DFT results

Formula  Space group  Theory  Solar absorptance α$_s$ (flat surface) [%]  Visible light transmission (VLT) at 200 nm film thickness [%]
palladium cobaltate (CoPdO$_2$)  P6$_3$/mmc  DFT-r2SCAN  56  0.0